| formula | space group | theory | remark | formation energy referenced to the P-1 phases of KSnS3 and KSnSe3 [meV/atom] |
|---|---|---|---|---|
| triclinic ordered KSnSe2.5S0.5 | P1, #1 | rev-vdW-DF2 | doubtful: it includes the strain energy of another functional's geometry | 8.868 |